Calculated properties

Formula	Space group	Functional	Remark	Refractive index	Δn	measured
V₄Sr₄O₁₁	Cmmm	HSE06, on the structure from r2SCAN+U, of the electrons alone, at long wavelengths	relaxed again into space group C2/m	2.290	0.171	-
double perovskite Sc₂MnNiO₆	-	HSE06, on the structure from r2SCAN+U, of the electrons alone, at long wavelengths	-	2.350	0.077	-
PbNi2V2O8	I41cd	HSE06, on the structure from r2SCAN, of the electrons alone, at long wavelengths	-	2.196	0.071	-
chalcopyrite silver thioaluminate	-	r2SCAN, of the electrons alone, at long wavelengths	-	2.300	0.079	refractive index 2.3 (chalcopyrite)